Cr5MoSi2 in P-4m2 by r²SCAN -> ε_1 at 633 nm 3.5, absorptive part ε_2 of the complex permittivity for 633 nm light 36
Sc2PtSe in Cmcm by r²SCAN -> ε_1 at 633 nm 6.2, absorptive part ε_2 of the complex permittivity for 633 nm light 9.4
Fe3MnNb2 in P63/mmc by r²SCAN -> ε_1 at 633 nm -3.2, absorptive part ε_2 of the complex permittivity for 633 nm light 32
BiPdSr in P-6m2 by r2SCAN+rVV10 -> ε_1 at 633 nm 9.7, absorptive part ε_2 of the complex permittivity for 633 nm light 2.7
IrP4 in P21/c by r²SCAN -> ε_1 at 633 nm 9.3, absorptive part ε_2 of the complex permittivity for 633 nm light 8.8
Ca2AuZn4Ga3 in P-4m2 by r²SCAN -> ε_1 at 633 nm -5.6, absorptive part ε_2 of the complex permittivity for 633 nm light 15
GaRh6V in P4/mmm by r²SCAN -> ε_1 at 633 nm -19, absorptive part ε_2 of the complex permittivity for 633 nm light 57
AgPd3Ca4 in Pmm2 by r²SCAN -> ε_1 at 633 nm -7.1, absorptive part ε_2 of the complex permittivity for 633 nm light 13
IrLaSbO in P4/nmm by r²SCAN -> ε_1 at 633 nm 12, absorptive part ε_2 of the complex permittivity for 633 nm light 11
Ir2RuW in Ama2 by r²SCAN -> ε_1 at 633 nm 18, absorptive part ε_2 of the complex permittivity for 633 nm light 34
AuCu3-type In3Th by r²SCAN -> ε_1 at 633 nm -11, absorptive part ε_2 of the complex permittivity for 633 nm light 23
Fe2VTa in P4/mmm by r²SCAN -> ε_1 at 633 nm 0.63, absorptive part ε_2 of the complex permittivity for 633 nm light 20
ZnRhNiZr in I-4m2 by r²SCAN -> ε_1 at 633 nm 1.7, absorptive part ε_2 of the complex permittivity for 633 nm light 20
Pd2BaSb2 in P4/nmm by r²SCAN -> ε_1 at 633 nm -5.5, absorptive part ε_2 of the complex permittivity for 633 nm light 8.3
NiMgAs in R-3m by r²SCAN -> ε_1 at 633 nm 4.4, absorptive part ε_2 of the complex permittivity for 633 nm light 10
NbTaTi2 in Cmcm by r²SCAN -> ε_1 at 633 nm -3.7, absorptive part ε_2 of the complex permittivity for 633 nm light 14
CrMo2W6 in Fmmm by r²SCAN -> ε_1 at 633 nm 2.7, absorptive part ε_2 of the complex permittivity for 633 nm light 27
Zn4PtY5 in P4/mmm by r²SCAN -> ε_1 at 633 nm -0.44, absorptive part ε_2 of the complex permittivity for 633 nm light 15
CaAgZn2Al2 in P-3m1 by r²SCAN -> ε_1 at 633 nm -6.8, absorptive part ε_2 of the complex permittivity for 633 nm light 28
Bi2InAgBa in I-4m2 by r2SCAN+rVV10 -> ε_1 at 633 nm 15, absorptive part ε_2 of the complex permittivity for 633 nm light 16
Au2Mg5Y in Immm by r²SCAN -> ε_1 at 633 nm -15, absorptive part ε_2 of the complex permittivity for 633 nm light 17
Pd9PtSb2 in P4/mmm by r²SCAN -> ε_1 at 633 nm -7.3, absorptive part ε_2 of the complex permittivity for 633 nm light 25
Y3Au4Si4 in Immm by r²SCAN -> ε_1 at 633 nm 3.3, absorptive part ε_2 of the complex permittivity for 633 nm light 10
Y2Ir12P7 in P-3 by r²SCAN -> ε_1 at 633 nm 12, absorptive part ε_2 of the complex permittivity for 633 nm light 15
Cu3SrSi in Imma by r²SCAN -> ε_1 at 633 nm -6.9, absorptive part ε_2 of the complex permittivity for 633 nm light 17
Sr3RhTi2O9 in P4/mmm by r²SCAN -> ε_1 at 633 nm 5.4, absorptive part ε_2 of the complex permittivity for 633 nm light 2.4
SnPtMg4 in C2/c by r²SCAN -> ε_1 at 633 nm -9.4, absorptive part ε_2 of the complex permittivity for 633 nm light 25
Cu2CaSr in R3m by r2SCAN+rVV10 -> ε_1 at 633 nm -11, absorptive part ε_2 of the complex permittivity for 633 nm light 5.8
Bi2PdHf6 in P-62m by r²SCAN -> ε_1 at 633 nm -0.82, absorptive part ε_2 of the complex permittivity for 633 nm light 21
FeMoTa in P4/nmm by r²SCAN -> ε_1 at 633 nm 4.5, absorptive part ε_2 of the complex permittivity for 633 nm light 29
V3Nb3Sb2 in R32 by r²SCAN -> ε_1 at 633 nm -0.15, absorptive part ε_2 of the complex permittivity for 633 nm light 31
BaIn2Bi in Cmcm by r2SCAN+rVV10 -> ε_1 at 633 nm 3.8, absorptive part ε_2 of the complex permittivity for 633 nm light 15